Simulation summary

[r2SCAN] La8Au2C (C2/m): nearest neighbours (La–C) = 2.60 Å, nearest neighbours (La–Au) = 3.08 Å
[r2SCAN] Mg2Au9Zn (P4/mmm): nearest neighbours (Au–Au) = 2.87 Å, nearest neighbours (Au–Zn) = 2.87 Å, nearest neighbours (Mg–Au) = 2.89 Å
[r2SCAN] Y6Ag5In (Cmmm): nearest neighbours (Y–Ag) = 3.12 Å, nearest neighbours (Y–In) = 3.20 Å
[r2SCAN+rVV10] Cs2CdI3Cl (Immm): nearest neighbours (Cd–Cl) = 2.69 Å, nearest neighbours (Cd–I) = 2.93 Å, nearest neighbours (Cs–I) = 3.75 Å
[r2SCAN] InRh2Te3 (P-3m1): nearest neighbours (Rh–Te) = 2.61 Å, nearest neighbours (In–Rh) = 2.75 Å
[r2SCAN] TaMn4Al (F-43m): nearest neighbours (Mn–Mn) = 2.39 Å, nearest neighbours (Mn–Al) = 2.83 Å, nearest neighbours (Ta–Mn) = 2.83 Å
[r2SCAN] Sc2Ru5ZnB2 (P4/mbm): nearest neighbours (Ru–B) = 2.17 Å, nearest neighbours (Ru–Zn) = 2.59 Å, nearest neighbours (Sc–B) = 2.63 Å
[r2SCAN] CrMnIr4Ga2 (P4/mmm): nearest neighbours (Cr–Ir) = 2.60 Å, nearest neighbours (Ir–Ga) = 2.60 Å, nearest neighbours (Mn–Ir) = 2.63 Å
[r2SCAN+rVV10] CsK3Tl2Cl6 (C2/m): nearest neighbours (K–Cl) = 3.05 Å, nearest neighbours (Tl–Cl) = 3.17 Å, nearest neighbours (Cs–Cl) = 3.35 Å
[r2SCAN] CrCoAs2 (Pmn21): nearest neighbours (Co–As) = 2.44 Å, nearest neighbours (Cr–As) = 2.44 Å
[r2SCAN] ScMg2Zr (P4/mmm): nearest neighbours (Mg–Zr) = 3.08 Å, nearest neighbours (Sc–Mg) = 3.09 Å
[r2SCAN+rVV10] Ta2NiSe6 (C2/m): nearest neighbours (Ni–Se) = 2.31 Å, nearest neighbours (Ta–Se) = 2.59 Å
[r2SCAN] BaRhAl (Pnma): nearest neighbours (Rh–Al) = 2.45 Å, nearest neighbours (Ba–Rh) = 3.30 Å
[r2SCAN] La2Zn5Ga3 (Ibam): nearest neighbours (Zn–Ga) = 2.49 Å, nearest neighbours (La–Ga) = 3.26 Å
[r2SCAN] Y2ScAgN (P4/mmm): nearest neighbours (Sc–N) = 2.14 Å, nearest neighbours (Y–N) = 2.44 Å, nearest neighbours (Y–Ag) = 3.25 Å
[r2SCAN] Mn3Al5 (Cmmm): nearest neighbours (Mn–Al) = 2.61 Å